Formula; Symmetry; Method; Average volume per atom [Å^3/atom]
orthorhombic TiWGe₂Si₂; F222, #22; DFT-PBEsol; 14.4
tetragonal InTa₃Se₂; P4/mmm, #123; DFT-PBEsol; 19.5
rhombohedral GaGeSe; R-3m, #166; r2SCAN+D4; 24.2
CsInO2; Pbca; r2SCAN+rVV10; 20.6